DFT results

At the DFT (r2SCAN) level, hydrogen in an interstitial position in tetragonal LuNiB4 (I4/mmm, #139) shows a binding energy E_b of one inserted H atom of 0.02 eV, a ΔV on adding one H atom of 2.3 Å^3 and a change in total cell magnetisation on addition of one hydrogen atom of 0.00 μ_B. According to DFT (r2SCAN), interstitial H in SmPt4B (P6/mmm) (remark: 4f moments left out) has a binding energy E_b of one inserted H atom of -0.24 eV, a ΔV on adding one H atom of 3.6 Å^3 and a change in total cell magnetisation on addition of one hydrogen atom of 0.00 μ_B. According to DFT (r2SCAN), hydrogen in an interstitial position in rhombohedral Sr4Zr2GeSiO12 (R-3, #148) has a binding energy E_b of one inserted H atom of -3.24 eV, a ΔV on adding one H atom of 4.0 Å^3 and a change in total cell magnetisation on addition of one hydrogen atom of 1 μ_B. According to DFT (r2SCAN), hydrogen in an interstitial position in monoclinic MgZn3Al4B4O16 (Pm, #6) has a binding energy E_b of one inserted H atom of -3.03 eV, a ΔV on adding one H atom of 3.5 Å^3 and a change in total cell magnetisation on addition of one hydrogen atom of 1 μ_B.